DFT results

r²SCAN+rVV10 predicts that the etch step (*Ge)3GeBr + H2O(g) → (*Ge)2GeBr(OH) + *GeH (H2O breaking the Ge-Ge back bond) on Ge(111), with one H on each top Ge atom (1.25 nm² cell) has a Ge-O separation at the saddle point (bond formed in the reaction) of 1.90 angstrom, a Ge-H separation at the saddle point (bond formed in the reaction) of 1.70 angstrom, an oxygen-hydrogen distance in the transition-state geometry, for the bond that breaks of 1.27 angstrom, a Ge–Ge distance at the saddle point, bond broken by the reaction of 3.35 angstrom and a lower bound on the imaginary frequency of the first-order saddle point of 861 1/cm.